When Au4In2SnSb (Fmmm) is calculated with DFT-r2SCAN, the wavelength of the dip in R(λ) is 670 nm and the minimum reflectance of the dip is 77 %.
When Ga₂RhRu (Fm3̄m, no. 225) is calculated with DFT-r2SCAN, the wavelength of the dip in R(λ) is 400 nm and the minimum reflectance of the dip is 36 %.
We ran DFT-r2SCAN on CoYSi₂ (Cmcm, no. 63) and found that its wavelength of the dip in R(λ) is 580 nm and its minimum reflectance of the dip is 38 %.
We ran DFT-r2SCAN on InPd₂SrSi (P4/nmm, no. 129) and found that its wavelength of the dip in R(λ) is 410 nm and its minimum reflectance of the dip is 32 %.